PBEsol run on silver silicide Ag6Si (P4/mmm) finished: mass density = 9.366 g cm⁻³, nearest-neighbor distance averaged over all atoms = 2.640 Å, cell length a = 4.199 Å, unit cell dimension c = 6.791 Å, avg. 1NN shell distance (Ag site) = 2.812 Å
rev-vdW-DF2 run on tin ditelluride (P-6m2) finished: mass density = 6.586 g cm⁻³, nearest-neighbor distance averaged over all atoms = 3.098 Å, cell length a = 4.217 Å, unit cell dimension c = 24.49 Å, average distance from the Sn site to its 6 nearest neighbors = 3.102 Å
r2SCAN run on In2Se2SnTe2 (Imm2) finished: mass density = 6.163 g cm⁻³, nearest-neighbor distance averaged over all atoms = 2.785 Å, cell length a = 5.893 Å, cell length b = 6.075 Å, unit cell dimension c = 11.46 Å, avg. 1NN shell distance (In site) = 2.903 Å
r2SCAN run on intermetallic TiTa15 (Pm-3m) finished: mass density = 15.93 g cm⁻³, nearest-neighbor distance averaged over all atoms = 2.857 Å, cell length a = 6.604 Å, average distance from the Ta site to its 8 nearest neighbors = 2.859 Å
r2SCAN run on yttrium niobium vanadium germanide Y2Nb3VGe4 (C222) finished: mass density = 6.986 g cm⁻³, nearest-neighbor distance averaged over all atoms = 2.662 Å, cell length a = 5.647 Å, cell length b = 11.90 Å, unit cell dimension c = 5.646 Å, average distance from the V site to its 8 nearest neighbors = 2.713 Å
PBEsol run on intermetallic CsNa2Bi (R-3m) finished: mass density = 4.121 g cm⁻³, nearest-neighbor distance averaged over all atoms = 3.340 Å, cell length a = 5.430 Å, unit cell dimension c = 18.36 Å, average distance from the Bi site to its 6 nearest neighbors = 3.208 Å
r2SCAN run on gold silicide AuSi2 (Pbca) finished: mass density = 8.023 g cm⁻³, nearest-neighbor distance averaged over all atoms = 2.392 Å, cell length a = 6.187 Å, cell length b = 6.223 Å, unit cell dimension c = 10.88 Å, average distance from the Si site to its 4 nearest neighbors = 2.472 Å
PBEsol run on barium scandium silver telluride BaScAgTe3 (Cmcm) finished: mass density = 6.356 g cm⁻³, nearest-neighbor distance averaged over all atoms = 2.889 Å, cell length a = 4.367 Å, cell length b = 14.63 Å, unit cell dimension c = 11.01 Å, average distance from the Ba site to its 10 nearest neighbors = 3.580 Å
r2SCAN run on Al2AsB2Sb3 (Fmm2) finished: mass density = 4.830 g cm⁻³, nearest-neighbor distance averaged over all atoms = 2.313 Å, cell length a = 7.816 Å, cell length b = 7.867 Å, unit cell dimension c = 11.54 Å, average distance from the B site to its 4 nearest neighbors = 2.320 Å
HSE06 run on titanium palladium gallium antimonide Ti2Pd2GaSb (Ama2) finished: mass density = 7.541 g cm⁻³, nearest-neighbor distance averaged over all atoms = 2.564 Å, cell length a = 8.532 Å, cell length b = 8.555 Å, unit cell dimension c = 12.07 Å
PBEsol run on intermetallic Al5Sc3 (Cmmm) finished: mass density = 3.091 g cm⁻³, nearest-neighbor distance averaged over all atoms = 2.899 Å, cell length a = 8.317 Å, cell length b = 8.342 Å, unit cell dimension c = 4.177 Å, avg. 1NN shell distance (Al site) = 3.067 Å
PBEsol run on cobalt gallium boride Co3Ga2B2 (Cmmm) finished: mass density = 8.296 g cm⁻³, nearest-neighbor distance averaged over all atoms = 2.109 Å, cell length a = 2.946 Å, cell length b = 16.83 Å, unit cell dimension c = 2.727 Å, average distance from the Ga site to its 14 nearest neighbors = 2.629 Å
r2SCAN run on ZrPdGe2 (P4/nmm) finished: mass density = 8.207 g cm⁻³, nearest-neighbor distance averaged over all atoms = 2.686 Å, cell length a = 3.883 Å, unit cell dimension c = 9.201 Å, average distance from the Pd site to its 4 nearest neighbors = 2.576 Å
r2SCAN run on LaOScTe2 (P4/nmm) finished: mass density = 5.738 g cm⁻³, nearest-neighbor distance averaged over all atoms = 2.637 Å, cell length a = 4.183 Å, unit cell dimension c = 15.05 Å, avg. 1NN shell distance (Te site) = 2.955 Å
HSE06 run on MgCd2Hg2Se5 (C2) finished: mass density = 6.062 g cm⁻³, nearest-neighbor distance averaged over all atoms = 2.638 Å, cell length a = 6.124 Å, cell length b = 30.56 Å, unit cell dimension c = 6.120 Å, conventional-cell β = 90.00 deg
r2SCAN+D3(BJ) run on lithium selenogallate (Pccm) finished: mass density = 4.198 g cm⁻³, nearest-neighbor distance averaged over all atoms = 2.470 Å, cell length a = 5.027 Å, cell length b = 6.078 Å, unit cell dimension c = 6.074 Å [expt.: LiGaSe2 (Pna21): density 4.24 g/cm³ (single crystal, calculated from X-ray cell)]
r2SCAN run on cobalt gallium germanide Co3Ga2Ge2 (R-3m) finished: mass density = 8.604 g cm⁻³, nearest-neighbor distance averaged over all atoms = 2.400 Å, cell length a = 3.979 Å, unit cell dimension c = 19.49 Å, average distance from the Ge site to its 7 nearest neighbors = 2.424 Å
HSE06 run on CaTiAs2O8 (C2/m) finished: mass density = 3.796 g cm⁻³, nearest-neighbor distance averaged over all atoms = 1.753 Å, cell length a = 8.233 Å, cell length b = 5.482 Å, unit cell dimension c = 7.092 Å, conventional-cell β = 90.68 deg
r2SCAN run on Al3CoCu2LiScTi (Pm) finished: mass density = 4.671 g cm⁻³, nearest-neighbor distance averaged over all atoms = 2.530 Å, cell length a = 7.096 Å, cell length b = 2.917 Å, unit cell dimension c = 7.139 Å, conventional-cell β = 118.1 deg
r2SCAN+D3(BJ) run on Hf2Pt3S5Se5 (P3m1) finished: mass density = 7.778 g cm⁻³, nearest-neighbor distance averaged over all atoms = 2.506 Å, cell length a = 3.650 Å, unit cell dimension c = 27.71 Å, average distance from the Hf site to its 6 nearest neighbors = 2.592 Å
r2SCAN run on potassium zirconium chloride KZrCl3 (P6_3/mmc) finished: mass density = 2.979 g cm⁻³, nearest-neighbor distance averaged over all atoms = 2.803 Å, cell length a = 7.475 Å, unit cell dimension c = 5.453 Å, average distance from the Zr site to its 8 nearest neighbors = 2.670 Å
HSE06 run on MgGa2Se3Te (P1), P1 order with 42% unlike pairs finished: mass density = 4.569 g cm⁻³, nearest-neighbor distance averaged over all atoms = 2.474 Å, cell length a = 6.923 Å, cell length b = 6.942 Å, unit cell dimension c = 8.318 Å
r2SCAN run on ordered SnZnSe0.5Te1.5 (Cmmm) finished: mass density = 6.449 g cm⁻³, nearest-neighbor distance averaged over all atoms = 2.924 Å, cell length a = 8.372 Å, cell length b = 12.18 Å, unit cell dimension c = 4.193 Å, average distance from the Zn site to its 6 nearest neighbors = 2.991 Å
PBEsol run on tungsten indium carbide W2InC (P6_3/mmc) finished: mass density = 14.26 g cm⁻³, nearest-neighbor distance averaged over all atoms = 2.322 Å, cell length a = 3.093 Å, unit cell dimension c = 13.90 Å, average distance from the W site to its 3 nearest neighbors = 2.114 Å
PBEsol run on intermetallic Fe6Co3PdNi2 (P4/mmm) finished: mass density = 8.983 g cm⁻³, nearest-neighbor distance averaged over all atoms = 2.446 Å, cell length a = 2.638 Å, unit cell dimension c = 19.54 Å, average distance from the Co site to its 12 nearest neighbors = 2.492 Å
r2SCAN run on intermetallic Au7Cu2In2 (C2/m) finished: mass density = 14.23 g cm⁻³, nearest-neighbor distance averaged over all atoms = 2.685 Å, cell length a = 8.354 Å, cell length b = 9.911 Å, unit cell dimension c = 5.384 Å, conventional-cell β = 114.7 deg
r2SCAN run on CsCrS2 (Immm), spins alternating (100) planes finished: mass density = 3.376 g cm⁻³, nearest-neighbor distance averaged over all atoms = 2.568 Å
HSE06 run on Pb6SiSe8 (F-43m) finished: mass density = 5.266 g cm⁻³, nearest-neighbor distance averaged over all atoms = 2.594 Å, cell length a = 13.39 Å, avg. 1NN shell distance (Se site) = 2.635 Å
PBEsol run on ordered Sc2Se0.5Te2.5 (Imm2) finished: mass density = 5.622 g cm⁻³, nearest-neighbor distance averaged over all atoms = 2.830 Å, cell length a = 3.885 Å, cell length b = 5.431 Å, unit cell dimension c = 25.11 Å, average distance from the Sc site to its 6 nearest neighbors = 2.906 Å
r2SCAN run on intermetallic Nb2Co3 (I4/mmm) (remark: doubtful: a missing or small moment may come from starting with too little spin, or none) finished: mass density = 9.077 g cm⁻³, nearest-neighbor distance averaged over all atoms = 2.538 Å, cell length a = 3.135 Å, unit cell dimension c = 13.50 Å, average distance from the Co site to its 14 nearest neighbors = 2.760 Å
PBEsol run on Mn6CAs2 (P-31m), at 10 GPa finished: mass density = 8.068 g cm⁻³, nearest-neighbor distance averaged over all atoms = 1.993 Å, average distance from the As site to its 6 nearest neighbors = 2.408 Å
r2SCAN run on LuOSbZn (P4/nmm) finished: mass density = 8.295 g cm⁻³, nearest-neighbor distance averaged over all atoms = 2.469 Å, cell length a = 4.016 Å, unit cell dimension c = 9.384 Å, average distance from the Lu site to its 4 nearest neighbors = 2.243 Å